Simulation summary

We ran HSE06 on r2SCAN+rVV10 geometries on an unsupported (100) nanosheet comprising 6 cationic layers of m-HfO₂ (P21/c) (NH₃ coverage of 1 per 27 Å² on each side) (remark: not checked against measurements; sensitive to the arrangement of H) and found that its absolute difference in E_vac between the top and bottom surfaces is 0.01 eV and its IP − IP_bare (each from the bulk valence band edge and averaged over both faces) is -2.12 eV.